Simulation summary

compound	space group	functional	remark	formation energy [eV per atom]
Cr2RuPt	Pmmm	RPA@r2SCAN	-	-0.11
Cs2SiS3	C2/m, #12	HSE06 hybrid DFT	-	-1.25
La4Y2Si3Se3	C2/m, #12	PET-OMat-S (machine-learned potential)	-	-1.32
Ga3B4As4Sb3	R3m	SG4	doubtful: it includes the strain energy of another functional's geometry	0.20
Ag2CdSnSe3Te	Amm2, #38	r2SCAN meta-GGA	-	-0.33
BiTaS4	C2/m	DFT-LDA	-	-0.79
U2Rh2In	P4/mbm, #127	DFT-LDA	doubtful: it includes the strain energy of another functional's geometry	-0.25
CrNi2Al	Pm-3m, #221	r2SCAN meta-GGA	not the ground state	-0.28
ordered Cd0.5Zn0.5Se0.75Te0.25	P3m1, #156	PET-OMat-S (machine-learned potential)	-	-0.56
ordered Ta0.25Nb0.75P	Cm, #8	MACE-MPA-0 (machine-learned potential)	-	-0.95
Zr2TiPd2Si3	Cmc21	MACE-MPA-0 (machine-learned potential)	-	-0.89
Au2AsPSe8	P-4, #81	HSE06 hybrid DFT	doubtful: it includes the strain energy of another functional's geometry	0.09